Ti15TaO32 (P-4m2, #115), (0 0 1) facet, 4 O termination above Ti3Ta and, on the other side, 4 O termination above 4 Ti, 4 O, 4 O, 4 Ti, 4 O, 4 O and 4 Ti / r²SCAN+U / γ_avg: 1.26 J/m2 / directionally averaged mean tensile surface stress f: 2.8 N/m
TbZrSb (I4/mmm, #139), (1 0 3) facet, Zr termination above Sb and, on the other side, Sb termination above Tb / r²SCAN+rVV10 / γ_avg: 1.65 J/m2 / directionally averaged mean tensile surface stress f: 1.0 N/m
La11Y5O24 (C2), (110) surface, ending in LaO2 over La3O4 and, on the other side, ending in LaO2 over Y2O / r²SCAN / γ_avg: 0.98 J/m2 / surface LUMO depth below the bulk conduction band minimum: 0.26 eV / directionally averaged mean tensile surface stress f: 0.3 N/m
CuGePSe (R3m, #160), (01-12) facet, CuGe termination above PSe and, on the other side, PSe termination above CuGe / r²SCAN / γ_avg: 0.51 J/m2 / directionally averaged mean tensile surface stress f: 1.4 N/m
L21 Ru2MnSi, (1 1 1) facet, Si termination above Ru and, on the other side, Ru termination above Mn / r²SCAN / γ_avg: 3.02 J/m2 / directionally averaged mean tensile surface stress f: 0.8 N/m
Ti5NbSb2 (P-4m2, #115), (1 0 0) facet, Ti termination above TiNbSb and, on the other side, Ti2Sb termination above Ti / r²SCAN / γ_avg: 1.71 J/m2 / directionally averaged mean tensile surface stress f: 1.6 N/m
Sc4Pd2AuZn (R-3m, #166), (10-11) facet, Pd termination above Sc and, on the other side, Sc termination above Zn / r²SCAN / γ_avg: 1.54 J/m2 / directionally averaged mean tensile surface stress f: 0.8 N/m
La2Mg4IrPd (Amm2, #38), (0 0 1) facet, half a plane of La termination above 2 Mg and Ir and, on the other side, half a plane of La termination above La, 2 Mg and Pd / r²SCAN / γ_avg: 0.91 J/m2 / directionally averaged mean tensile surface stress f: 1.0 N/m
YZn5 (P6/mmm, #191), (0001) facet, YZn2 termination above 3 Zn and, on the other side, 3 Zn termination above YZn2 / r²SCAN / γ_avg: 1.33 J/m2 / directionally averaged mean tensile surface stress f: 2.8 N/m
Sc3CoIn2 (P4/mmm, #123), (0 0 1) facet, Sc termination above Co and, on the other side, In termination above Sc and In / r²SCAN / γ_avg: 1.36 J/m2 / directionally averaged mean tensile surface stress f: 1.3 N/m
Zr4BN2 (Cmcm, #63), (0 0 1) facet, ZrB termination above Zr and, on the other side, Zr termination above N / r²SCAN / γ_avg: 2.12 J/m2 / directionally averaged mean tensile surface stress f: 1.0 N/m
Ca2Ni3CuSi2 (P3m1, #156), (10-10) facet, half a plane of CaNi2 termination above CaNiCu and, on the other side, half a plane of CaNi2 termination above 2 Si / r²SCAN / γ_avg: 1.73 J/m2 / directionally averaged mean tensile surface stress f: 0.7 N/m
La4Ni2Zn3 (P2/m, #10), (0 0 1) facet, half a plane of Zn termination above Zn and, on the other side, half a plane of Zn termination above La / r²SCAN / γ_avg: 0.96 J/m2 / directionally averaged mean tensile surface stress f: 0.1 N/m
V3Te (Pm-3n, #223), (1 1 0) facet, Te termination above V and, on the other side, V termination above V and V / r²SCAN / γ_avg: 1.77 J/m2 / directionally averaged mean tensile surface stress f: 3.6 N/m
Y2Cu2In (P4/mbm, #127), (1 1 0) facet, Y termination above 2 In and, on the other side, Cu termination above Y2Cu2 / r²SCAN / γ_avg: 1.33 J/m2 / directionally averaged mean tensile surface stress f: 1.0 N/m
TiRh (P4/mmm), (100) surface, ending in Ti over Rh and, on the other side, ending in Rh over Ti / r²SCAN / γ_avg: 2.33 J/m2 / directionally averaged mean tensile surface stress f: 2.2 N/m